Simulation summary

Task: estimate the r2SCAN+rVV10 result for pinacolborane adsorbed on Mo (110), bare (1.12 nm² supercell).
Answer: nearest-neighbor distance from the molecule's B to surface Mo 2.29 Å, nearest-neighbor distance from the molecule's H to surface Mo 1.82 Å, nearest-neighbor distance from the molecule's O to surface Mo 2.27 Å, maximum relative elongation of the molecule's B–H bonds on adsorption 16 % and Q_Bader(adsorbate) -0.71 e